| formula | symmetry | case | functional | result |
|---|---|---|---|---|
| Si: the Si(001) surface with 1 As, 1 P and 4 H added, structure 54b9f2 | - | - | PBEsol | energy from the start -0.48 eV |
| La-Pt-In compound La<sub>2</sub>Pt<sub>2</sub>In | P4/mbm | (201) surface | r²SCAN | work function 3.08 eV |
| ZrPt | Pmma | (100) surface | r2SCAN+rVV10 | surface energy 2.14 J/m² |
| SrUO<sub>4</sub> (strontium uranium oxide) | Pbcm | - | HSE | calculated least direct gap 4.03 eV |
| KLiBeS<sub>2</sub> (potassium lithium beryllium sulfide) | I-4m2 | - | r²SCAN | net moment 0.00 μB per atom |
| Th<sub>2</sub>Sb<sub>2</sub>N | P-3m1 | - | r²SCAN | volume 27.3 Å³ per atom |
| ZrOS | P213 | (111) surface | r²SCAN | surface energy 0.86 J/m² |
| SiC: 4H-SiC with 1 C and 1 N added, and 2 Si removed, structure 91e0d0 | - | - | r²SCAN | energy from the start -0.76 eV |
| KScTe<sub>2</sub> (potassium scandium telluride) | R-3m | - | r2SCAN+rVV10 | net moment 0.00 μB per atom |
| SiO2: α-quartz with 1 N and 3 H added, in charge state +1, structure 0f9bcb | - | - | PBEsol | energy from the start -6.30 eV |
| Mo Σ5(310) with B | - | - | PBE | boundary energy -0.012 J/m²; segregation energy of the least bound solute -3.38 eV; boundary expansion 0.388 Å |
| CuSi<sub>2</sub>P<sub>3</sub> | Imm2 | - | r2SCAN+rVV10 | density 3.32 g/cm³; energy above competing phases 5 meV/atom; cohesive energy 4.33 eV/atom |